DFT results

- ordered NbAs0.5P0.5 (space group P1), substitutional Ti on the Nb site (site 2 of 4), substituted fraction x = 1/12: PET-OMAD-S (machine-learned potential) substitution energy -0.30 eV
- Ti3Co3GeSi2 (space group P-6), Ga substituting for Si (next to 3 Co and 6 Ti), 1 in 6: MACE-MPA-0 (machine-learned potential) substitution energy 1.03 eV
- ordered Sc0.75In0.25N (space group Cmmm), substitutional Ge on the N site (next to 2 In and 4 Sc), substituted fraction x = 1/16: DFT (LDA) substitution energy 6.57 eV
- K4PCl (space group R-3m), substitutional C on the P site, substituted fraction x = 1/4: DFT-PBEsol substitution energy 5.57 eV
- Al2Cu (space group P-3m1), substitutional Ga on the Al site, substituted fraction x = 1/18: PET-MAD-S 1.6 (machine-learned potential) substitution energy 0.16 eV
- NaAu2 (space group Fd-3m), substitutional Cd on the Na site, substituted fraction x = 1/8: optB86b-vdW (remark: doubtful: it includes the strain energy of another functional's geometry) substitution energy 0.62 eV
- GaAl2BSb4 (space group P3m1), Ge substituting for Al (site 1 of 2), 1 in 8: DFT-PBE (remark: doubtful: it includes the strain energy of another functional's geometry) substitution energy 1.00 eV
- AlN (space group F-43m), substitutional Se on the N site, substituted fraction x = 1/27: DFT (r2SCAN) substitution energy 5.62 eV
- ordered Zr0.5Ti0.5PCl, substitutional Bi on the Ti site in a sheet, substituted fraction x = 1/6: r2SCAN+D3(BJ) (remark: doubtful: it includes the strain energy of another functional's geometry) substitution energy 2.97 eV
- ordered Ge0.5Si2.5N4 (space group I-4), substitutional Al on the Si site (site 1 of 2), substituted fraction x = 1/10: PET-OMat-S (machine-learned potential) substitution energy 0.66 eV
- ordered MgSn0.5Si0.5N2 (space group C2), substitutional Ge on the Si site, substituted fraction x = 1/4: DFT-PBEsol substitution energy 2.30 eV
- Ti3O (space group P-31c), substitutional F on the O site (site 1 of 2), substituted fraction x = 1/12: r2SCAN+rVV10 substitution energy 2.10 eV
- ordered Si0.5Ge0.5 (space group P1), substitutional Mg on the Si site (site 3 of 6), substituted fraction x = 1/12: rSCAN (remark: doubtful: it includes the strain energy of another functional's geometry) substitution energy 1.81 eV
- Ga5As4Sb (space group Cm), Si substituting for As (site 3 of 4), 1 in 12: PBE+D3 (remark: doubtful: it includes the strain energy of another functional's geometry) substitution energy 1.14 eV
- ZnCr2O4 (space group I4_1/amd), substitutional N on the O site, substituted fraction x = 1/16: DFT-PBE substitution energy 3.29 eV
- SnSi3 (space group P-4m2), Ga substituting for Sn, 1 in 8: MACE-MPA-0 (machine-learned potential) substitution energy -0.20 eV